{"compound": "reaction AlH(Cp)* → Al(Cp)* + H* on Al/Co-terminated CoAl(110)", "method": "harmonic transition-state theory on RPBE//rev-vdW-DF2", "remark": "an adsorbate's ring lies on the surface, and has nearly left its metal", "log10 of the forward rate constant in s⁻¹ (200 °C)": 12.8, "log10 of the forward rate constant in s⁻¹ (300 °C)": 12.8, "log10 of the forward rate constant in s⁻¹ (400 °C)": 12.9}
{"compound": "bare ruthenium (0001) substrate", "system": "band of the C-H stretch of CH3 bonded to N (the higher in wavenumber of 2 such; 2 modes per cell) at the reacting site before the step NMe2* + H* → HNMe2 (earlier: HNMe2 dissociates at a bond to H), cell area 1.0 nm²", "method": "r2SCAN+rVV10", "remark": "not checked against measurements", "infrared intensity (per cell, field normal to the surface) [km/mol]": 51}
{"compound": "cleavage of the Sn-O bond of a Sn(OH)3-OIn(OH)2(H2O) model cluster (oxide of In, Ga, Zn or Sn, e.g. IGZO, ITO) by H3PO4 in water", "system": "explicit solvation by 3 further H2O, 1 mol dm⁻³ etchant, mechanism in which the metal first coordinates the new ligand", "method": "LC-ωPBE-D3(BJ)/SMD//B3LYP-D4", "remark": "this method missed its lab check; the change with temperature is unreliable; the metal has fewer neighbors than in many solids, so may react far more easily than its film; the metal may hold too few waters; ωB97M-V's barriers on metals are below measured ones; forms with a further bridge, which can be much lower, were left out", "log10 of the Eyring rate per bond in s⁻¹ (80 °C, 1 mol/L of etchant)": 3.5, "log10 of the Eyring rate per bond in s⁻¹ (160 °C, 1 mol/L of etchant)": 5.1}
{"compound": "H diffusion along the coincidence interface of Rh(111) with Ti(0001)", "system": "matched at 16:13 surface cells, rotated by 13.9°, Ti strained by 1.6% and 1.6%", "method": "r2SCAN", "remark": "this method missed its lab check; an idealized interface; the defect probably lies lower away from the interface; a lower state lies just beyond the searched zone", "energy of the interstitial H above the most stable state of H there [eV]": 0.00}